PBEsol ΔSCF on r2SCAN+rVV10 geometries gives a surface Ru atom (bonded to 9 Ru, and to O of the adsorbate; 0.1 Å above the adsorbate-free surface's top heavy atom) beside intact adsorbed HCOOH on clean (0001) surface of ruthenium (adsorbate coverage of 0.99 per nm²) (remark: at best metastable, as a reacted form is lower) a Ru 3d5/2 core-electron binding energy (CEBE) from E<sub>F</sub> on a scale anchored to one measured line of 279.88 eV and a Ru 3d5/2 relative binding energy (substrate line set to zero) of -0.11 eV.